{"compound": "α-cristobalite SiO2(101) surface with 4.9 single silanol groups per nm²", "system": "band of the rock of CH3 bonded to Si (mixed with the antisymmetric Si-C stretch of CH3 bonded to Si; motion of the slab's own bonds; the 3rd highest in wavenumber of 3 such; 2 modes per cell) at the reacting site before the step O-SiMe3* + SiH(NMe2)3 → O-SiH(NMe2)2* + SiMe3(NMe2) (earlier: SiMe3(NMe2) binds at O-H and loses NMe2 as HNMe2), 1.6 nm² supercell", "method": "r2SCAN+rVV10", "remark": "such values missed their lab check in r2SCAN+rVV10; less sure, as it couples to atoms that were held", "harmonic freq. (intensity-weighted avg.) [cm⁻¹]": 665, "harmonic frequency with H replaced by D [cm⁻¹]": 501}